First-principles data

r2SCAN+rVV10 predicts that C₄H₉N₇ [P2₁/m, no. 11] (at 2 GPa) has a theoretical band gap of 5.19 eV.
r²SCAN predicts that scandium bismuth selenide (Sc₃BiSe₂) [Immm, no. 71] has a theoretical band gap of 0.00 eV.